First-principles data

DFT-PBEsol predicts that rhombohedral Mo3PtSe8 [R-3] has a lowest optical phonon at the zone centre (negative if imaginary) of 84.59 cm⁻¹.
HSEsol predicts that trigonal SrMgAu2Si2 [P-3m1] (lattice fixed to that of SrMgCu2Si2) has a lowest optical phonon at the zone centre (negative if imaginary) of 76.29 cm⁻¹.
DFT-PBEsol predicts that orthorhombic Sr2Bi2Se7 [Imma] has a lowest optical phonon at the zone centre (negative if imaginary) of -135.6 cm⁻¹.
DFT-HSE06 predicts that AsNO [Cc] (on the lattice of PNO) has a lowest optical phonon at the zone centre (negative if imaginary) of 223.9 cm⁻¹.
rVV10 gives monoclinic In2Se2BrI [Cm] (lattice fixed to that of In2Te2BrI) a lowest optical phonon at the zone centre (negative if imaginary) of 22.46 cm⁻¹.
DFT-PBEsol gives monoclinic Mg4BiPN6 [Cm] a lowest optical phonon at the zone centre (negative if imaginary) of 143.4 cm⁻¹, a mean electronic relative permittivity of 5.777 and a long-wavelength refractive index (mean over directions) of 2.404.
PET-MAD-S 1.6 (machine-learned potential) gives orthorhombic Al4NPAs2 [Amm2] a lowest optical phonon at the zone centre (negative if imaginary) of 91.72 cm⁻¹.
AM05 predicts that tetragonal Zr2Si [I4/mcm] has a lowest optical phonon at the zone centre (negative if imaginary) of 151.8 cm⁻¹.
r²SCAN+rVV10 gives trigonal HfTi4Se10 [P-3m1] a lowest optical phonon at the zone centre (negative if imaginary) of 14.87 cm⁻¹.
DFT-HSE06 gives tetragonal YPt2NiB [P4/mmm] a lowest optical phonon at the zone centre (negative if imaginary) of -71.45 cm⁻¹.
Stillinger-Weber (force field) predicts that rhombohedral Cd2Zn2S3Te [R3m] (biaxial ε∥ = -2%, (0001) plane) has a lowest optical phonon at the zone centre (negative if imaginary) of 47.72 cm⁻¹.
MACE-MPA-0 (machine-learned potential) predicts that orthorhombic VMnIrNi [Pmmm] (uniaxial [100] strain of +1%) has a lowest optical phonon at the zone centre (negative if imaginary) of 145.5 cm⁻¹.